DFT results

According to transition-state theory on r2SCAN+rVV10, MoCl5 adsorbed on a full inhibitor layer of octylphosphonic acid (bound by OctPO3H2 + NH2* → PC8H18O3* + NH3; 4.3 per nm²) on amorphous Si3N4 with surface densities of 4.3 NH2 and 4.3 NH per nm² (supercell area of 1.16 nm²) (remark: not checked against measurements; one patch of a glass that a learned potential made; the slab has a lower form; with estimated vibrations) has a log10[k_des,mol (s⁻¹)] at 250 °C of 12.7.
At the transition-state theory on rev-vdW-DF2//r2SCAN+rVV10 level, tricarbonyl(trimethylenemethane)ruthenium adsorbed on a full inhibitor layer of (tert-butyl)(dimethylamino)dimethylsilane (bound by SiMe2(tBu)(NMe2) + H* → SiC6H15* + C2H7N; 2.1 per nm²) on a-SiO2 slab with 4.1 surface OH per nm² (supercell area of 1.45 nm²) (remark: not checked against measurements; one patch of a glass that a learned potential made; the slab has a lower form; with estimated vibrations) shows a log10[k_des,mol (s⁻¹)] at 150 °C of 12.0.
At the transition-state theory on optB88-vdW//r2SCAN+rVV10 level, methoxo(methyl)bis(methylcyclopentadienyl)hafnium adsorbed on a full inhibitor layer of acetylacetone (enol) (bound by Hacac → C5H7O2* + ½ H2; 2.7 per nm²) on clean (111) surface of copper (supercell area of 1.48 nm²) (remark: not checked against measurements; the inhibitors move aside, over an unknown barrier; with estimated vibrations) shows a log10[k_des,mol (s⁻¹)] at 150 °C of 10.2, a log10[k_des,mol (s⁻¹)] at 250 °C of 11.9 and a log10[k_des,mol (s⁻¹)] at 350 °C of 12.9.
According to transition-state theory on optB88-vdW//r2SCAN+rVV10, tetrakis(tert-butoxo)hafnium adsorbed on a full inhibitor layer of (dimethylamino)trimethylsilane (bound by SiMe3(NMe2) → SiC5H14N* + ½ H2; 1.9 per nm²) on bare Ru(0001) (1.57 nm² cell) (remark: not checked against measurements; with estimated vibrations) has a log10[k_des,mol (s⁻¹)] at 150 °C of 12.7.
At the transition-state theory on ωB97M-V//r2SCAN+rVV10 level, (cyclopentadienyl)tris(dimethylamido)hafnium adsorbed on a full inhibitor layer of hexanethiol (bound by HexSH + OH* → C6H13S* + H2O; 4.2 per nm²) on a-HfO2 slab with 6.7 surface OH per nm² (supercell area of 1.19 nm²) (remark: not checked against measurements; one patch of a glass that a learned potential made; with estimated vibrations) shows a log10[k_des,mol (s⁻¹)] at 150 °C of 10.8 and a log10[k_des,mol (s⁻¹)] at 250 °C of 12.4.
According to transition-state theory on r2SCAN+rVV10, TiCl4 adsorbed on a full inhibitor layer of aniline (bound by aniline → C6H6N* + ½ H2; 4.5 per nm²) on bare TiN(100) (1.78 nm² cell) (remark: not checked against measurements; its electronic state is in doubt; the adsorbed precursor has a lower state, perhaps behind a barrier; with estimated vibrations) has a log10[k_des,mol (s⁻¹)] at 150 °C of 12.3.